First-principles data

Formula	System	Theory	Remark	Result
gas-phase protolysis MoH2(EtCp)2 + HCOOH → MoH(EtCp)2(HCOO) + H2	-	PW6B95-D3(BJ)//ωB97X-D3(BJ)	the same calculation in ωB97M-V missed its lab check on transition metals' reaction enthalpies	ΔrH(298 K) -29.4 kJ/mol
gas-phase reaction CoCp2 + Si(OH)4 → Co(OSi(OH)3)Cp + CpH	second reactant: a molecular model of a silanol, in a model with no Si-H; surface modeled: silica	ωB97M-V//ωB97X-D3(BJ)	not checked against measurements; the new group bends back onto the metal, which a surface may not allow	ΔrH(298 K) 52.8 kJ/mol
the gas-phase abstraction Al(C2H5)3 + NH2 → Al(CH3CH)(C2H5)2 + NH3	-	ωB97M-V//ωB97X-D3(BJ)	-	ΔrH(298 K) -61.3 kJ/mol; molar Gibbs energy change on reaction at 100 °C and a pressure of 1 bar -64.3 kJ/mol; molar Gibbs energy change on reaction at 200 °C and a pressure of 1 bar -65.2 kJ/mol; molar Gibbs energy change on reaction at 300 °C and a pressure of 1 bar -66.1 kJ/mol; molar Gibbs energy change on reaction at 400 °C and a pressure of 1 bar -67.1 kJ/mol
gas-phase protolysis WH2Cp2 + CH3CH(CH3)OH → WH(CH3CH(CH3)O)Cp2 + H2	-	r2SCAN-D4//ωB97X-D3(BJ)	the same calculation in ωB97M-V missed its lab check on transition metals' reaction enthalpies	ΔrH(298 K) 3.9 kJ/mol
IrH(CO)3 + CH4 → IrH2(CH3)(CO)3 (gas phase, oxidative addition)	-	CCSD(T)//ωB97X-D3(BJ)	the same calculation in ωB97M-V missed its lab check on transition metals' reaction enthalpies	ΔrH(298 K) -3.8 kJ/mol
CoH(PF3)4 + CH3 → Co(PF3)4 + CH4 (abstraction, gas phase)	-	PBE0-D3(BJ)//ωB97X-D3(BJ)	the same calculation in ωB97M-V missed its lab check on transition metals' reaction enthalpies	ΔrH(298 K) -153.6 kJ/mol
gas-phase abstraction Rh(EtCp)(cod) + H → Rh(cyclo[C(CHCH3)CHCHCHCH])(cod) + H2	cod: 1,5-cyclooctadiene	r2SCAN-D4//ωB97X-D3(BJ)	the same calculation in ωB97M-V missed its lab check on transition metals' reaction enthalpies	ΔrH(298 K) -84.8 kJ/mol
gas-phase ligand exchange between BBr3 and SiH2I2 to form BBr2I and SiH2BrI	-	ωB97M-V//ωB97X-D3(BJ)	not checked against measurements	ΔrH(298 K) 6.2 kJ/mol; molar Gibbs energy change on reaction at 100 °C and a pressure of 1 bar 0.4 kJ/mol; molar Gibbs energy change on reaction at 200 °C and a pressure of 1 bar -1.2 kJ/mol; molar Gibbs energy change on reaction at 300 °C and a pressure of 1 bar -2.7 kJ/mol; molar Gibbs energy change on reaction at 400 °C and a pressure of 1 bar -4.3 kJ/mol
gas-phase conversion of TiI4 to Ti(PH2)I3 via protonolysis by PH3 with release of HI	-	r2SCAN-D4//ωB97X-D3(BJ)	the same calculation in ωB97M-V missed its lab check on transition metals' reaction enthalpies	ΔrH(298 K) 114.6 kJ/mol
the gas-phase ligand exchange RuCl4 + Si2H6 → RuHCl3 + SiH3SiH2Cl	-	PBE0-D3(BJ)//ωB97X-D3(BJ)	not checked against measurements; a ground state's spin is unsure	ΔrH(298 K) -65.2 kJ/mol
the gas-phase ligand exchange Ta(CH3O)5 + SiH2Cl2 → Ta(CH3O)4Cl + SiH2ClOCH3	-	PW6B95-D3(BJ)//ωB97X-D3(BJ)	not checked against measurements	ΔrH(298 K) -47.4 kJ/mol
gas-phase oxidative addition of HI to the acetylacetonate complex Rh(C2H4)2(acac), yielding the iodine-bearing product RhH(C2H4)2(acac)I	acac: acetylacetonate	PW6B95-D3(BJ)//ωB97X-D3(BJ)	the same calculation in ωB97M-V missed its lab check on transition metals' reaction enthalpies; a species has a lower, rearranged form	ΔrH(298 K) -24.5 kJ/mol
gas-phase oxidative addition Ir(EtCp) + GeH4 → IrH(EtCp)(GeH3)	-	PBE0-D3(BJ)//ωB97X-D3(BJ)	the same calculation in ωB97M-V missed its lab check on transition metals' reaction enthalpies; strong spin-orbit coupling is left out	ΔrH(298 K) -309.6 kJ/mol
the gas-phase addition WOF4 + Si2H6 → W(SiH3O)(SiH3)F4	-	r2SCAN-D4//ωB97X-D3(BJ)	not checked against measurements	ΔrH(298 K) 11.9 kJ/mol
the gas-phase abstraction Al(N(CH3)2)3 + NH2 → Al(CH3NCH2)(N(CH3)2)2 + NH3	-	PW6B95-D3(BJ)//ωB97X-D3(BJ)	-	ΔrH(298 K) -72.7 kJ/mol
the gas-phase ligand exchange PtF6 + GeH4 → PtHF5 + GeH3F	-	ωB97M-V//ωB97X-D3(BJ)	not checked against measurements; a species has a lower, rearranged form; strong spin-orbit coupling is left out	ΔrH(298 K) -164.4 kJ/mol; molar Gibbs energy change on reaction at 100 °C and a pressure of 1 bar -184.8 kJ/mol; molar Gibbs energy change on reaction at 200 °C and a pressure of 1 bar -190.1 kJ/mol; molar Gibbs energy change on reaction at 300 °C and a pressure of 1 bar -195.5 kJ/mol; molar Gibbs energy change on reaction at 400 °C and a pressure of 1 bar -200.7 kJ/mol
the gas-phase ligand exchange Rh(EtCp)(CO)2 + AlH3 → RhH(CO)2 + AlH2(EtCp)	-	ωB97M-V//ωB97X-D3(BJ)	not checked against measurements	ΔrH(298 K) 86.1 kJ/mol; molar Gibbs energy change on reaction at 100 °C and a pressure of 1 bar 67.6 kJ/mol; molar Gibbs energy change on reaction at 200 °C and a pressure of 1 bar 62.2 kJ/mol; molar Gibbs energy change on reaction at 300 °C and a pressure of 1 bar 56.6 kJ/mol; molar Gibbs energy change on reaction at 400 °C and a pressure of 1 bar 51.0 kJ/mol
gas-phase conversion of Ta(OH)3F2 to Ta(OH)4F via protonolysis by H2O with release of HF	-	PW6B95-D3(BJ)//ωB97X-D3(BJ)	the same calculation in ωB97M-V missed its lab check on transition metals' reaction enthalpies	ΔrH(298 K) 37.8 kJ/mol
gas-phase protolysis TaH2Cp2I + HI → TaHCp2I2 + H2	-	PW6B95-D3(BJ)//ωB97X-D3(BJ)	the same calculation in ωB97M-V missed its lab check on transition metals' reaction enthalpies	ΔrH(298 K) -80.1 kJ/mol
gas-phase conversion of MoH2(O)Cl2 to MoH3(O)Cl via protonolysis by H2 with release of HCl	-	PBE0-D3(BJ)//ωB97X-D3(BJ)	the same calculation in ωB97M-V missed its lab check on transition metals' reaction enthalpies	ΔrH(298 K) 77.1 kJ/mol
the gas-phase protolysis AlH(CH3)2 + CH3SH → AlH(CH3S)(CH3) + CH4	-	PW6B95-D3(BJ)//ωB97X-D3(BJ)	-	ΔrH(298 K) -117.7 kJ/mol
gas-phase conversion of MoOCl3I to MoOCl2I2 via protonolysis by HI with release of HCl	-	CCSD(T)//ωB97X-D3(BJ)	the same calculation in ωB97M-V missed its lab check on transition metals' reaction enthalpies	ΔrH(298 K) -8.0 kJ/mol
gas-phase formation of Ir(SiCl3)(CO)3 and HCl from IrCl(CO)3 and SiHCl3 by silylation	-	CCSD(T)//ωB97X-D3(BJ)	not checked against measurements	ΔrH(298 K) 16.1 kJ/mol
gas-phase conversion of InF3 to In(CH3CH2O)F2 via protonolysis by CH3CH2OH with release of HF	-	ωB97M-V//ωB97X-D3(BJ)	-	ΔrH(298 K) 18.0 kJ/mol; molar Gibbs energy change on reaction at 100 °C and a pressure of 1 bar 22.7 kJ/mol; molar Gibbs energy change on reaction at 200 °C and a pressure of 1 bar 24.6 kJ/mol; molar Gibbs energy change on reaction at 300 °C and a pressure of 1 bar 26.5 kJ/mol; molar Gibbs energy change on reaction at 400 °C and a pressure of 1 bar 28.4 kJ/mol